When a (10-10) slab of Fe$_6$Ge$_2$P (P-62m, hexagonal) (10.9 Å film) is calculated with DFT-r2SCAN, the surface energy is 1.54 J m-2.

When Zn$_{\mathrm{Al}}$ (12-fold site) in Y$_2$PdCuAl$_4$ (Amm2, orthorhombic) (1 in 16) is calculated with DFT-PBEsol, the DOS within ~0.4 eV of E$_F$ is 0.387 states/eV per atom.

When Pd$_{\mathrm{Cu}}$ in wurtz-stannite MgCu$_2$SiS$_4$ (1 in 8) is calculated with WC, the M$_{tot}$ per cell is 1 Bohr magnetons and the largest local spin magnetic moment μ$_{spin}$ is 0.415 Bohr magnetons.

We ran LAK on the (010) surface of InAl4PAs4 (Cm) (8.1 Å film) and found that its calculated electronic band gap is 1.77 eV.

We ran r2SCAN+rVV10 on Rh substituting for Pb in pyrite-type PbO2 (Pa-3) (1 in 8) (remark: doubtful: the moment doesn't fit the electron count, so bands are partly filled on this k-mesh) and found that its M$_{tot}$ per cell is 1.286 Bohr magnetons and its largest local spin magnetic moment μ$_{spin}$ is 0.687 Bohr magnetons.

We ran HISS on a (010) slab of Pb$_3$CdSSe$_3$ (Cm, monoclinic) (6.3 Å film) and found that its calculated lowest direct bandgap is 1.248 eV.

We ran DFT-HSE06 on a (111) slab of Cs$_2$ThCl$_6$ (Fm-3m, cubic) (18.5 Å film) and found that its calculated electronic band gap is 6.65 eV.

When a neutral Sc vacancy (site 3 of 3) in Y4Sc3InN8 (R3m) (48-atom cell) is calculated with BEEF-vdW (remark: doubtful: the moment doesn't fit the electron count, so bands are partly filled on this k-mesh), the M$_{tot}$ per cell is 2.545 Bohr magnetons and the largest local spin magnetic moment μ$_{spin}$ is 0.244 Bohr magnetons.

We ran BEEF-vdW on Sn$_{\mathrm{Bi}}$ in YAuBi$_2$ (P4/mmm, tetragonal) (1 in 16) and found that its DOS within ~0.4 eV of E$_F$ is 0.484 states/eV per atom.

When Te$_{\mathrm{Sb}}$ (next to 1 In and 5 Sn) in InSn$_2$Sb$_3$ (I4/mmm, tetragonal) (1 in 15) is calculated with DFT-PBEsol, the DOS within ~0.4 eV of E$_F$ is 0.465 states/eV per atom.

When KCuBi$_2$S$_4$ (P2$_1$, monoclinic) is calculated with r2SCAN0+SOC, the calculated largest gap near E$_F$ is 1.857 eV and the calculated highest occupied to lowest unoccupied eigenvalue gap is 1.857 eV.

We ran DFT-HSE06 on a (11-20) slab of SrNiTeO$_6$ (P312, trigonal) (10.0 Å film) and found that its average nearest-neighbour interatomic distance is 1.896 Å, its extent of the slab's atomic coordinates along the surface normal is 9.636 Å and its shortest interatomic distance d$_{min}$ is 1.691 Å.

We ran HSE12s on a (010) slab of FeIr$_5$ (Cm, monoclinic) (5.4 Å film) and found that its DOS within ~0.2 eV of E$_F$ is 0.584 states/eV per atom, its spin polarization around the Fermi energy is -17.08 % and its largest local spin magnetic moment μ$_{spin}$ is 3.822 Bohr magnetons.

When V$_{\mathrm{Nb}}^{0}$ in HfNbTe$_4$ (P-3m1, trigonal) (24-atom cell) is calculated with DFT (LDA), the DOS within ~0.4 eV of E$_F$ is 0.484 states/eV per atom.

When a (100) slab of CsK$_2$CdF$_5$ (Immm, orthorhombic) (8.7 Å film) is calculated with DFT-PBEsol, the E$_{vac}$ − E$_{CBM}$ is 1.56 eV.

We ran DFT-PBEsol on V$_{\mathrm{O}}^{0}$ in Mg$_2$BiO$_4$ (I4$_1$/amd, tetragonal) (28-atom cell) and found that its DOS within ~0.4 eV of E$_F$ is 0.200 states/eV per atom.